Calculated properties

With DFT (r2SCAN), we obtain for tetragonal Au1 Mg4 Pt3 (P4/mmm) a unscreened plasma energy of free electrons of 6.62 eV, a least unscreened plasma energy over polarisations of 6.12 eV, a lowest plasmon of 15.88 eV, a plasmonic quality −ε1/ε2 at 633 nm of 0.83, a sunlight absorbed by an opaque piece of 25 % and a daylight through a 10 nm film of 27 %.
With DFT (r2SCAN), we obtain for orthorhombic Ca1 Ni1 Y1 (Cmcm) a unscreened plasma energy of free electrons of 3.24 eV, a least unscreened plasma energy over polarisations of 2.66 eV, a lowest plasmon of 10.75 eV, a plasmonic quality −ε1/ε2 at 633 nm of 0.34, a sunlight absorbed by an opaque piece of 39 % and a daylight through a 10 nm film of 35 %.
Calculations on monoclinic Pd2 Se3 Ta1 (P2$_{1}$/m) with r2SCAN+rVV10 yield a unscreened plasma energy of free electrons of 1.88 eV, a least unscreened plasma energy over polarisations of 0.98 eV, a lowest plasmon of 18.88 eV, a sunlight absorbed by an opaque piece of 61 %, a daylight through a 10 nm film of 37 % and a width of hyperbolic range of 0.07 eV.
With DFT (r2SCAN), we obtain for CaAg2InS4 (I-42m) a unscreened plasma energy of free electrons of 2.92 eV, a least unscreened plasma energy over polarisations of 0.37 eV, a lowest plasmon of 1.26 eV, an interband onset of 1.44 eV, a width of clear window above plasmon of 0.18 eV and a sunlight absorbed by an opaque piece of 73 %.